First-principles data

Crystal, Functional, Acceptor level [eV], Log10 of the compensating charge per cm³, Supersaturation [eV]
"GaAs + 20% InAs (dopants: Be 10^16.8/cm³ and Se 10^19.7/cm³, growth conditions: 900 °C and anion share 0.65)", VASP (PBEsol with hybrid band edges), 0.0191, 19.7, 0.183